DFT results

According to r2SCAN+rVV10, the LaSb(1 1 0) surface [No. 123] (11.7 Å thick) (remark: doubtful) has a work function of 3.49 eV.

At the DFT-LDA level, a 2D form of Hf₂Se₃Te [No. 6] (1L) shows a work function of 5.17 eV.

At the vdW-DF level, a (110)-oriented slab of CuIrTi₄ (roughly 8 Å in thickness, outermost Cu sites occupied by Au) (remark: doubtful) shows a work function of 3.73 eV.

According to GGA-PBEsol, the (101) surface of CuSn4 [P4/nbm] (4.3 Å film) has a work function of 4.36 eV.

According to HSE06 hybrid DFT, the Al₂Zn₄Sc₃(0 1 0) surface [No. 12] (4.3 Å thick) (remark: doubtful: the cells may differ in a second way, such as a distortion that only some of them made, so their differences needn't come from the stated change) has a work function of 4.15 eV.

According to r2SCAN+SOC, the SnHgCa(101̄0) surface [No. 186] (8.3 Å thick) has a work function of 4.09 eV.

At the r2SCAN meta-GGA level, the (11-20) surface of Co3Ag2Cu2 [R3m] (6.5 Å film) shows a work function of 4.26 eV.

According to HSE06 hybrid DFT, the CuMoTi(1 0 0) surface [No. 129] (7.8 Å thick) has a work function of 3.53 eV.

At the HSE06 hybrid DFT level, the AlY₃(1 1 1) surface [No. 221] (8.2 Å thick) shows a work function of 3.58 eV.

According to GGA-PBEsol, the (001) surface of La2NiS [Cmcm] (8.2 Å film) has a work function of 2.73 eV.

At the HISS level, a (010) film of AgCo2NiF8 (about 10 Å thick (on the ordered crystal's own axes), with Cl for the outermost F) (remark: doubtful: this k-mesh is coarse for a metal) shows a work function of 7.77 eV.

At the HSE06 hybrid DFT level, the Ni₂LaMgP₂(112̄0) surface [No. 164] (7.9 Å thick) shows a work function of 3.63 eV.

According to r2SCAN meta-GGA, the Ni₃Pt₂Co₂(112̄0) surface [No. 166] (5.2 Å thick) has a work function of 4.67 eV.

According to GGA-PBEsol, the SnPdS(0 1 0) surface [No. 29] (12.2 Å thick) has a work function of 4.14 eV.

At the r2SCAN meta-GGA level, the BiY₄Mg₃(112̄0) surface [No. 166] (5.3 Å thick) shows a work function of 3.52 eV.

At the GGA-PBEsol level, the Al₃CuPd₂(112̄0) surface [No. 164] (8.5 Å thick) shows a work function of 4.74 eV.

At the HSE06 hybrid DFT level, a (001)-oriented slab of SnLa₂O (approximately 9 Å thick, indexed in the unit cell of the ordered structure) (remark: doubtful) shows a work function of 3.26 eV.

At the r2SCAN meta-GGA level, a (001)-oriented slab of ZrS₂ (roughly 13 Å in thickness, outermost S sites occupied by Te) shows a work function of 5.17 eV.

At the GGA-PBEsol level, the CuSrO₆I(112̄0) surface [No. 149] (10.3 Å thick) (remark: doubtful) shows a work function of 6.26 eV.

According to GGA-PBEsol, the (010) surface of VCr3 [Cmcm] (8.0 Å film) has a work function of 4.86 eV.

According to r2SCAN meta-GGA, the TiHfSiGe(0 1 0) surface [No. 11] (3.7 Å thick) has a work function of 4.10 eV.

According to SOGGA, the (100) surface of BaSrMg2Bi4 [I4mm] (6.9 Å film) has a work function of 3.84 eV.

At the r2SCAN+rVV10 level, the CdPb₂S₃(1 0 0) surface [No. 44] (6.3 Å thick) (remark: doubtful) shows a work function of 4.47 eV.

At the r2SCAN meta-GGA level, Bi substituting for Pt (site 4 of 4) in a sheet of Pt4S3Se5 (25% Bi) (remark: doubtful) shows a work function of 5.27 eV.